First-principles data

VASP (PBEsol) predicts that WS₂:Ta (N_Ta = 10^20.67 cm⁻³, T_growth = 900 °C, anion share = 0.6) (remark: an upper limit) has a log10 of the compensating charge density in cm⁻³ of 12.
VASP (PBEsol) gives MoS₂:Nb (N_Nb = 10^20.5 cm⁻³, T_growth = 1100 °C, anion share = 0.8) (remark: an upper limit) a log10 of the compensating charge density in cm⁻³ of 12.